Simulation summary

formula  symmetry  system  functional  remark  result
the reaction CCCH2O* + O* → CCCHO* + OH* on Cu(111)  -  -  harmonic transition-state theory on RPBE//rev-vdW-DF2  -  lg(k_f/s⁻¹) at 200 °C, site-normalised, unit coverages 5.5; lg(k_f/s⁻¹) at 300 °C, site-normalised, unit coverages 6.8; lg(k_f/s⁻¹) at 400 °C, site-normalised, unit coverages 7.7; base-10 logarithm of the per-site reverse rate constant in s⁻¹ at 300 °C and unit coverages 0.9
gaseous NiCp(allyl)  -  name: (allyl)(cyclopentadienyl)nickel  ωB97M-V//ωB97X-D3(BJ)  not checked against measurements  adiabatic ionisation potential (AIP) for forming the rearranged cation 6.75 eV; adiabatic electron affinity E_ea 0.48 eV
EI fragmentation Te(SH)2 + e⁻ → [SH]⁺ + Te(SH) + 2e⁻ (gas phase)  -  -  CCSD(T)//ωB97X-D3(BJ)  not checked against measurements  thermodynamic threshold energy at 0 K 12.49 eV
gas-phase ion-pair formation e⁻ + Ga(C5Me5)Me → GaMe⁺ + C5Me5⁻ + e⁻  -  -  PBE0-D3(BJ)//ωB97X-D3(BJ)  not checked against measurements  thermodynamic threshold energy at 0 K 7.62 eV
wurtzite GaN  #186  Al_Ga–H_i complex, charge -1, Cs symmetry, atom: the defect's H, with 1 Al and 2 Ga as neighbours  r2SCAN  -  Einstein frequency along the stiffest axis (all other atoms fixed) 1535 1/cm; ν̃_E (intermediate-stiffness axis, all other atoms fixed) 1461 1/cm; single-atom vibrational frequency in the softest direction with all other atoms frozen 1258 1/cm
gas-phase reaction Zr(NMe2)4 + HF → ZrF(NMe2)3 + HNMe2  -  -  PBE0-D3(BJ)  -  transition-state imaginary wavenumber (magnitude) 68 1/cm; TS F-H bond distance (cleaving bond) 1.030 Å; TS Zr-N bond distance (cleaving bond) 2.167 Å; d_TS(N-H), forming bond 1.450 Å; d_TS(Zr-F), forming bond 3.066 Å
low quartz (SiO2)  -  Mg_Si–H_i complex, overall spin moment 0 μB when the defect charge is +1, 1 μB when it is 0, metastable arrangement when it is +1  DD-r²SCAN  it has rearranged away from the named sites  configuration-coordinate difference ΔQ between the q = +1 and q = 0 equilibrium geometries 11.75 amu^½ Å; largest single-atom relaxation between charge states +1 and 0 1.23 Å
InGaZnO4  P2/m  Co on Ga's site, Ga and Zn ordered in rows, charge +1, spin 3/2, about Cs symmetry, nucleus: O with 1 Co at 1.84 Å, 1 Ga at 1.93 Å and 1 Zn at 2.04 Å, 1.84 Å from the atom with the most spin, mean of 2 alike  r²SCAN on HSE06 geometries  the ground state is unsure  ¹⁷O nuclear quadrupole coupling e²Qq/h 4.87 MHz; Voronoi atomic spin population ρ 0.226 electrons